InP (indium phosphide), iodine-on-phosphorus substitution, q = +2, defect density 1×10²⁰ cm⁻³, without phonon-carrier scattering
functional: r2SCAN + T-matrix and Boltzmann transport
remark: this method missed its lab check on dopants that give free carriers
mean phonon-defect scattering rate from the mass change alone (0.5 THz): 0.038 ns⁻¹
mean phonon-defect scattering rate from the mass change alone (1 THz): 1.0 ns⁻¹
mean phonon-defect scattering rate from the mass change alone (1.5 THz): 17 ns⁻¹
mean phonon-defect scattering rate from the mass change alone (2 THz): 18 ns⁻¹
mean phonon-defect scattering rate from the mass change alone (3 THz): 8.0 ns⁻¹

GaP (gallium phosphide), antimony-on-phosphorus substitution, N_defect = 1E+20 cm-3, zero defect charge
functional: r2SCAN + T-matrix and Boltzmann transport
remark: this method missed its lab check
mean phonon-defect scattering rate from the mass change alone (0.5 THz): 0.016 ns⁻¹
mean phonon-defect scattering rate from the mass change alone (1 THz): 0.32 ns⁻¹
mean phonon-defect scattering rate from the mass change alone (1.5 THz): 2.5 ns⁻¹
mean phonon-defect scattering rate from the mass change alone (2 THz): 18 ns⁻¹
mean phonon-defect scattering rate from the mass change alone (3 THz): 35 ns⁻¹

zinc-blende AlP (F-43m), F on P's site, charge +2, F relaxed off the site, no free-carrier scattering, 1e20 defects/cm³
functional: r2SCAN + T-matrix and Boltzmann transport
remark: this method missed its lab check on dopants that give free carriers
mean phonon-defect scattering rate from the mass change alone (1 THz): 0.0064 ns⁻¹
mean phonon-defect scattering rate from the mass change alone (1.5 THz): 0.034 ns⁻¹
mean phonon-defect scattering rate from the mass change alone (2 THz): 0.12 ns⁻¹
mean phonon-defect scattering rate from the mass change alone (3 THz): 0.81 ns⁻¹
mean phonon-defect scattering rate from the mass change alone (4 THz): 4.0 ns⁻¹
mean phonon-defect scattering rate from the mass change alone (6 THz): 9.1 ns⁻¹

AlSb (aluminum antimonide), boron-on-aluminum substitution, N_defect = 1E+20 cm-3, zero defect charge
functional: PBEsol (partly with r2SCAN force constants) + T-matrix and Boltzmann transport
remark: the same calculation in r2SCAN missed its lab check
mean phonon-defect scattering rate from the mass change alone (0.5 THz): 0.0015 ns⁻¹
mean phonon-defect scattering rate from the mass change alone (1 THz): 0.031 ns⁻¹
mean phonon-defect scattering rate from the mass change alone (1.5 THz): 0.41 ns⁻¹
mean phonon-defect scattering rate from the mass change alone (2 THz): 1.7 ns⁻¹
mean phonon-defect scattering rate from the mass change alone (3 THz): 0.96 ns⁻¹

ZnSe (zinc selenide), tin-on-zinc substitution, q = +2, defect density 1×10²⁰ cm⁻³, without phonon-carrier scattering
functional: r2SCAN + T-matrix and Boltzmann transport
remark: this method missed its lab check on dopants that give free carriers; the change in the bonds probably reaches beyond the atoms calculated
mean phonon-defect scattering rate from the mass change alone (0.5 THz): 0.013 ns⁻¹
mean phonon-defect scattering rate from the mass change alone (1 THz): 0.37 ns⁻¹
mean phonon-defect scattering rate from the mass change alone (1.5 THz): 7.2 ns⁻¹
mean phonon-defect scattering rate from the mass change alone (2 THz): 20 ns⁻¹
mean phonon-defect scattering rate from the mass change alone (3 THz): 11 ns⁻¹

alpha-Al₂O₃, manganese-on-aluminum substitution, defect charge +1, spin moment 3 μ_B, concentration 1·10²⁰ cm⁻³, neglecting scattering by free electrons and holes
functional: r2SCAN + T-matrix and Boltzmann transport
remark: this method missed its lab check on dopants that give free carriers; leaves out scattering by the defect's spin or reorientation
mean phonon-defect scattering rate from the mass change alone (2 THz): 0.083 ns⁻¹
mean phonon-defect scattering rate from the mass change alone (3 THz): 0.51 ns⁻¹
mean phonon-defect scattering rate from the mass change alone (4 THz): 2.2 ns⁻¹
mean phonon-defect scattering rate from the mass change alone (6 THz): 36 ns⁻¹
mean phonon-defect scattering rate from the mass change alone (8 THz): 71 ns⁻¹
mean phonon-defect scattering rate from the mass change alone (12 THz): 33 ns⁻¹

β-Si₃N₄ (P6₃/m), tin-on-silicon substitution, defect charge -2, off-center Sn resembling an interstitial next to a vacancy, scattering by free carriers excluded, 1e20 defects per cm³
functional: HSE06 (partly with r2SCAN force constants) + T-matrix and Boltzmann transport
remark: the same calculation in r2SCAN missed its lab check on dopants that give free carriers; this method makes the pure crystal's conductivity far too high
mean phonon-defect scattering rate from the mass change alone (2 THz): 1.8 ns⁻¹
mean phonon-defect scattering rate from the mass change alone (3 THz): 17 ns⁻¹
mean phonon-defect scattering rate from the mass change alone (4 THz): 68 ns⁻¹
mean phonon-defect scattering rate from the mass change alone (6 THz): 190 ns⁻¹
mean phonon-defect scattering rate from the mass change alone (8 THz): 90 ns⁻¹
mean phonon-defect scattering rate from the mass change alone (12 THz): 66 ns⁻¹

β-Ga₂O₃ (C2/m), carbon-on-gallium substitution, tetrahedral Ga site, +1 charge state, off-center C, free-carrier scattering neglected, defect concentration 1 × 10²⁰ cm⁻³
functional: HSE06 (partly with r2SCAN force constants) + T-matrix and Boltzmann transport
remark: the same calculation in r2SCAN missed its lab check on dopants that give free carriers; the longest shear waves are probably too slow
mean phonon-defect scattering rate from the mass change alone (1 THz): 0.050 ns⁻¹